When Ir [Fm-3m] (sheared along [-1-12] on (111), cell otherwise free to relax) is calculated with r²SCAN (remark: past the first instability in r2SCAN), the Ir–Ir distance for the most elongated Ir–Ir neighbor pair under 17.5% shear strain is 2.897 Å, the Ir–Ir distance for the most elongated Ir–Ir neighbor pair under 19.1% shear strain is 2.921 Å, the Ir–Ir distance for the most elongated Ir–Ir neighbor pair under 21% shear strain is 2.950 Å and the Ir–Ir distance for the most elongated Ir–Ir neighbor pair under 24.5% shear strain is 3.005 Å.